Calculated properties

alpha-MnMoO4 (C2/m), carriers: electrons; HSE06 hybrid DFT (remark: without spin-orbit coupling); minimum eigenvalue of the electron effective mass tensor at the HSE06 level: 2.69 m₀; HSE06 electron effective mass along the heaviest direction: 32.08 m₀; assured conduction-band density of states effective mass at the HSE06 level: 4.20 m₀; HSE06 Fermi surface complexity factor for electrons: 1.4; assured Fermi surface complexity factor for electrons from HSE06: 1.4; HSE06 minimum direct CB1–CB2 splitting near the CBM: 0.02 eV